DFT results

Within r2SCAN-D4//ωB97X-D3(BJ), the gas-phase EI fragmentation pathway MoCl2(NH2) + e⁻ → MoCl(NH2) + Cl⁺ + 2e⁻ (remark: not checked against measurements) is found to have a 0 K thermochemical threshold energy of 17.28 eV.
Within CCSD(T)//ωB97X-D3(BJ), the reaction CaI2(g) + e⁻ → CaI(g) + I⁻(g) (remark: not checked against measurements) is found to have a 0 K thermochemical threshold energy of 0.71 eV.
the gas-phase dissociative electron attachment e⁻ + InMe2(NSi2H6) → InMe2⁻ + NSi2H6 was studied in r2SCAN-D4//ωB97X-D3(BJ) (remark: not checked against measurements), where its 0 K thermochemical threshold energy equals 2.26 eV.
Within PBE0-D3(BJ)//ωB97X-D3(BJ), the gas-phase dissociative electron attachment e⁻ + Ga(SH)3 → Ga(SH)2 + SH⁻ (remark: not checked against measurements) is found to have a 0 K thermochemical threshold energy of 1.21 eV.
the gas-phase EI fragmentation RhFCl2 + e⁻ → [RhCl2]⁺ + F + 2e⁻ was studied in CCSD(T)//ωB97X-D3(BJ) (remark: not checked against measurements; a ground state's spin is unsure), where its 0 K thermochemical threshold energy equals 13.02 eV.
Within PBE0-D3(BJ)//ωB97X-D3(BJ), the gas-phase dissociative electron attachment e⁻ + TeH(SH) → TeH + SH⁻ (remark: not checked against measurements) is found to have a 0 K thermochemical threshold energy of -0.03 eV.
Within r2SCAN-D4//ωB97X-D3(BJ), the gas-phase EI fragmentation pathway LaOBr + e⁻ → LaO + Br⁺ + 2e⁻ (remark: not checked against measurements) is found to have a 0 K thermochemical threshold energy of 16.22 eV.
dissociative electron capture by Pd(O2CH)2 in the gas phase giving Pd(O2CH) + O2CH⁻ was studied in ωB97M-V//ωB97X-D3(BJ) (remark: not checked against measurements), where its 0 K thermochemical threshold energy equals -0.23 eV.